DFT results

r2SCAN+rVV10 run on AlZn2O2N (#36) finished: E_form = -1.73 eV atom⁻¹
r2SCAN run on Ni9Mg2Ca (#166) finished: E_form = -0.12 eV atom⁻¹
r2SCAN run on Nb6CsS8 (#147) finished: E_form = -1.35 eV atom⁻¹
r2SCAN run on In2O3 (Pbcn) finished: E_form = -1.81 eV atom⁻¹ [experiment: In2O3 (C-M2O3 type, Ia-3): formation enthalpy = -926 kJ/mol (298 K)]